GaIn2BP4 (Aem2)
functional: HSE06
calculated band gap Eg: 1.26 eV

ReWS2Se2 (P3m1)
functional: rev-vdW-DF2
heat of formation: -0.49 eV/atom

Sn2Ir2Mg (Pmmn)
functional: WC
remark: doubtful: it includes the strain energy of another functional's geometry
energy relative to the P-3m1 phase: -20.05 meV/atom

Cs4RbKP2 (P-6m2)
functional: TPSS
calculated minimum vertical band gap: 0.404 eV

Sn3FeNi12 (P4/mmm)
functional: PBEsol
average volume per atom: 12.0 Å³ per atom

NiMnSe2O8 (P-3m1)
functional: HSE06
remark: not the ground state; doubtful: two programs disagree under PBEsol
calculated band gap Eg: 4.15 eV

Ge3Si2C (P3m1), +1.5% shear, axes [11-20] and [0001]
functional: GFN1-xTB (tight binding)
density of states within about 0.2 eV of the Fermi energy: 0.064 states/eV per atom
E(ε) − E(0): 0.338 meV/atom
τ: 0.371 GPa

Sc2As2Se3Te3 (Pm), at p = 4 GPa
functional: r²SCAN
unit-cell parameter a: 6.810 Å
lattice parameter b: 3.890 Å
cell parameter along the c axis: 9.591 Å
ρ: 5.859 g/cc
average distance from each atom to its closest neighbor: 2.659 Å
mean bond length between the As site and its 6 nearest neighbours: 2.814 Å